* WO$_3$ glass, one Ar atom, at one cell's bottleneck, centred 3.4 Å from the nearest atom of the undisturbed glass, closest contact Ar to O 3.40 Å: PBE0-D3(BJ) on r2SCAN+rVV10 geometries (remark: not checked against measurements; a learned potential made the glass; its cells are open ones, with large voids; one of the path's saddles is unconfirmed, so the barrier may be too low) permeation energy barrier ΔE$_{perm}$ (top of the easiest pathway through the glass, with the free gas as zero) -0.13 eV
* Pd$_2$Al$_3$ (P$\bar{3}$m1), freestanding 2.06 nm (0001) film, 20 atomic layers, both faces Al-terminated and cut 1.02 Å above the next Pd layer, 300 K, current along [11-20]: RPBE on rescaled r2SCAN geometries (remark: not checked against measurements) ballistic conductance per width G/W at -0.2 eV relative to the Fermi level 15.4 G₀/nm, ballistic conductance per width G/W at -0.1 eV relative to the Fermi level 14.0 G₀/nm, ballistic conductance per width G/W at +0.1 eV relative to the Fermi level 13.8 G₀/nm, ballistic conductance per width G/W at +0.2 eV relative to the Fermi level 14.0 G₀/nm
* antiparallel CdCl$_2$/HfSe$_2$ heterobilayer with AbC BaC stacking (CdCl$_2$ on top), sites lettered from the bottom, anions in capitals, strained to a common lattice: LDA (remark: not checked against measurements) stacking energy with respect to AbC AcB 11.72 meV per unit cell, interlayer distance between facing atomic planes 2.995 Å, dipole potential step (upper vacuum relative to lower vacuum) 37.4 mV, in-plane rigid-layer mode frequency 12.0 cm-1, layer-breathing mode (LBM) frequency for rigid layers 29.6 cm-1
* substitutional Cl on the O site in amorphous Ga-Zn-O (Ga:Zn = 2:1), at an O site originally bonded to Ga at 1.83 Å, Ga at 1.84 Å, Zn at 2.02 Å: DD-PBE0 (remark: a learned potential made the glass; not checked against measurements; one site in one model; includes a lasting rearrangement of the glass) Fermi level, counted upwards from the conduction band minimum, at which the ion takes two electrons and parts into a neutral O vacancy and a distant ion (charge +1) -0.40 eV
* gaseous VI4, name: vanadium tetraiodide: CCSD(T)//ωB97X-D3(BJ) (remark: not checked against measurements; a large triples correction; this method's vertical and adiabatic electronic energies are in an impossible order, so at least one is poor) vertical ionization energy 7.62 eV, adiabatic ionization energy 7.78 eV
* silicon, S$_\text{Si}$-Sb$_\text{Si}$ complex, charge 0, spin 1/2, about C3v symmetry, nucleus: Si with 1 S at 2.31 Å and 3 Si at 2.33 to 2.35 Å, with the most spin, mean of 3 alike: DD-PBE0 on HSE06 geometries (remark: the cell is far too small for this state; the isotropic part lacks core polarization) Si-29 contact hyperfine constant -22.7 MHz, A$_{dip}$(²⁹Si) (A∥ = A$_{iso}$ + 2A_dip) -8.69 MHz
* gas-phase dissociative electron attachment e⁻ + GaMe(Me-amd) → GaMe + Me-amd⁻, Me-amd: N,N'-dimethylacetamidinato: CCSD(T)//ωB97X-D3(BJ) (remark: not checked against measurements) thermochemical reaction threshold ΔE(0 K) 0.58 eV
* aqueous cleavage of the Ti-N bond of Ti(OOH)(OH)2-NHTi(OH)3 (a cluster model of titanium nitride in peroxide) by HF2⁻, 3 further explicit waters, etchant at 1 mol/L, a path on which the metal first binds the new group: ωB97M-V/C-PCM//B3LYP-D4 (remark: this method missed its lab check; no saddle was found, so a constrained structure stands in for it; a structure keeps a stray imaginary mode; includes the metal's uptake of water; the metal may hold too few waters; forms with a further bridge, which can be much lower, were left out) free energy of the second transition state (Ti–N bond breaking) relative to the isolated reactants at 25 °C -38.8 kJ/mol
* N diffusion along the coincidence interface of Ru(0001) with bcc Ta(110), matched at 6:5 surface cells, rotated by 19.5°, Ta strained by 0.2% and -1.8%: PBEsol (remark: the same calculation in r2SCAN missed its lab check; an idealized interface; the defect probably lies lower away from the interface; a lower state lies just beyond the searched zone) interstitial N energy relative to the most stable N site there 0.00 eV
* YAl3N4 (Cm), Pd on Y's site, an ordered alloy, in the growth that favours it most, with chemical potentials relative to the elements of -0.22 eV for Pd and -2.89 eV for Y: r2SCAN with HSE06 band edges (remark: the host itself is unstable; the chemical potentials are unsure; not checked against measurements) defect formation energy ΔH$_D$,q (q = +2, E$_F$ = E$_V$) 0.79 eV, defect formation energy ΔH$_D$,q (q = +1, E$_F$ = E$_V$) 1.39 eV, defect formation energy ΔH$_D$,q (q = 0, E$_F$ = E$_V$) 2.82 eV, defect formation energy ΔH$_D$,q (q = -1, E$_F$ = E$_V$) 4.88 eV, defect formation energy ΔH$_D$,q (q = -2, E$_F$ = E$_V$) 7.85 eV, ΔH$_f$ (E$_F$ = E$_{VBM}$ + E$_g$/2) 2.82 eV
* gas-phase formation of Ta(PH$_2$)F$_4$ and HF from TaF$_5$ and PH$_3$ by protonolysis: transition-state theory with Eckart tunneling on CCSD(T)//ωB97X-D3(BJ) (remark: the same calculation in ωB97M-V missed its lab check on rates; its basis overbinds saddles with such heavy atoms, so the barrier is probably too low) log10 of the high-pressure-limit rate constant (cm³ molecule⁻¹ s⁻¹) at 100 °C -30.8, log10 of the high-pressure-limit rate constant (cm³ molecule⁻¹ s⁻¹) at 200 °C -27.0, log10 of the high-pressure-limit rate constant (cm³ molecule⁻¹ s⁻¹) at 300 °C -24.6, log10 of the high-pressure-limit rate constant (cm³ molecule⁻¹ s⁻¹) at 400 °C -22.8
* Rh(CH$_2$CHCH$_2$)(CO)$_2$* → Rh(CH$_2$CHCH)(CO)$_2$* + H* on Rh(211) precovered with 7.5 O/nm², 1.07 nm² cell: harmonic transition-state theory on RPBE//rev-vdW-DF2 (remark: the layer rearranges into a higher form than its reference, and a lower one may exist; may be too fast, as any rise to the separated fragments isn't counted) decadic logarithm of the forward rate coefficient in s⁻¹ at 200 °C 7.0, decadic logarithm of the forward rate coefficient in s⁻¹ at 300 °C 8.0, decadic logarithm of the forward rate coefficient in s⁻¹ at 400 °C 8.8, log10 of the reactive uptake coefficient at 300 °C, excluding site blocking by the layer -10.3
* polar o-phase (Pca21) Hf$_{0.5}$Zr$_{0.5}$O$_2$ (100) film with 6 layers of metal ions and vacuum on both sides, polar axis c, Hf and Zr in alternate planes, with 1 × (O replaced by 2 F) on each face per 26 Å² cell: r2SCAN on r2SCAN+rVV10 geometries (remark: not checked against measurements; the bare film is only metastable) reaction energy ΔE$_r$ of the pristine film with HF, releasing H$_2$O, per O replaced by 2 F (negative if favourable) -2.664 eV
* non-crystalline In–Ga–Zn oxide with [In]:[Ga]:[Zn] = 5:1:6, metal with a share of the trapped electrons at an O vacancy holding one H (charge -1; with two electrons trapped on metals): r2SCAN ΔSCF (remark: not checked against measurements; a learned potential made the glass; most sites may ionize in a larger cell; some sites aren't minima in HSE06; some sites include a lasting rearrangement of the glass; most sites are probably less stable than at charge +1) 1-standard-deviation spread of the In 3d XPS chemical shift over the 29 sites at which that atom is indium 0.28 eV
* the aqueous cleavage of the In-O bond of In(OH)2(H2O)-OIn(OH)2(H2O) (a cluster model of In2O3) by HO2⁻ (keeping its O-O bond), 3 further explicit waters, etchant at 1 mol/L, a path on which the metal first binds the new group: ωB97M-V/SMD//B3LYP-D4 (remark: this method missed its lab check; the metal has fewer neighbors than in many solids, so may react far more easily than its film; the metal may hold too few waters; ωB97M-V's barriers on metals are below measured ones; forms with a further bridge, which can be much lower, were left out) log10 of the reaction rate per bond in 1/s from the Eyring equation at 25 °C with 1 M etchant 6.2
* hexagonal La2O3 (P-3m1), Hf on La's site next to Hf on La's site, charge +1, spin 1/2, about C1 symmetry, nucleus: Hf with 6 O at 2.10 to 2.15 Å, part of the defect, 3.96 Å from the atom with the most spin: r2SCAN on HSE06 geometries (remark: this charge is never the stable one; the isotropic part lacks core polarization) ¹⁷⁷Hf isotropic hyperfine parameter a$_{iso}$ 17.2 MHz, axial part (A∥ − A$_{iso}$)/2 of the ¹⁷⁷Hf hyperfine tensor 0.51 MHz
* amorphous In-Zn-O with In:Zn = 2:1, O atom (bonded to 2 In and 2 Zn; 3.20 Å from the defect) at two interstitial H from a split H2 (charge 0; as one H on metal and a hydroxyl; the metals nearest to either H are Zn at 1.8 Å, In at 2.0 Å, Zn at 2.5 Å, In at 2.6 Å and In at 2.6 Å): LAK on r2SCAN geometries (remark: such values missed their lab check; a learned potential made the glass) nuclear quadrupole coupling constant C_Q of ¹⁷O 1.77 MHz
* transition state of the gas-phase protolysis Al(CH3CH(CH3)O)(CH3)2 + PH3 → Al(CH3CH(CH3)O)(CH3)(PH2) + CH4, singlet path: ωB97X-D3(BJ) distance between the H and C atoms of the bond being made 1.53 Å, Mayer bond order of the forming H-C bond 0.29
* monoclinic ZrO2 (P21/c), Ba on Zr's site, net spin 1 μB at charge -1 and 0 μB at charge -2: r2SCAN (remark: one charge is never the lowest (negative U); such values missed their lab check) Franck–Condon energy E$_{FC}$ in final charge state -1, from the ground-state geometry of initial charge state -2 0.79 eV, Huang–Rhys factor S for relaxation in charge state -1 from the geometry of charge state -2 25, ħω_eff, charge state q = -1, along the -1/-2 configuration coordinate 24 meV, Franck–Condon energy E$_{FC}$ in final charge state -2, from the ground-state geometry of initial charge state -1 1.39 eV, Huang–Rhys factor S for relaxation in charge state -2 from the geometry of charge state -1 44, ħω_eff, charge state q = -2, along the -1/-2 configuration coordinate 27 meV
* gaseous Zr(vinyl)(NMe2)3, name: tris(dimethylamido)(vinyl)zirconium: PBE0-D3(BJ)//ωB97X-D3(BJ) (remark: not checked against measurements; the ion is at best metastable) adiabatic electron affinity -0.01 eV, VDE of the anion 0.48 eV
* niobium diboride (P6/mmm), Y diffusion by exchange with a vacancy, on Nb's site, paired with a vacancy of Nb: RPBE on r2SCAN geometries (remark: not checked against measurements; activation energies built on it missed their lab check) migration energy in the (001) plane 5.86 eV, upper bound on the barrier to 3D long-range migration, E$_m$ 9.42 eV, highest saddle-point energy for solute jumps, relative to the most stable solute–vacancy pair 5.18 eV
* zinc-blende InP (F-43m), interstitial O, charge 0, C1 but nearly Cs symmetry, local vibrational mode: the 2nd highest of 5 found about its light atoms: r2SCAN (remark: the defect has a further local mode, which wasn't calculated) harmonic wavenumber shift Δν on substituting ¹⁸O for ¹⁶O at the defect's oxygen site -9.1 cm-1
* non-crystalline In–Ga–Zn oxide with [In]:[Ga]:[Zn] = 1:2:1, O atom (bonded to 1 In and 2 Ga at 1.80 to 2.35 Å), defect-free, quenched sample 5: r2SCAN with semicore states (remark: such values missed their lab check; a learned potential made the glass) nuclear quadrupole coupling constant C_Q of ¹⁷O 5.81 MHz
* InAl3P4 (P-43m), Sr on Al's site, an ordered alloy: DD-RSH-CAM (remark: this method missed its lab check) (0/+) thermodynamic transition level above the valence band edge 0.15 eV, (0/+) thermodynamic transition level below the conduction band edge 2.39 eV, (-/0) thermodynamic transition level above the valence band edge 0.77 eV, (-/0) thermodynamic transition level below the conduction band edge 1.78 eV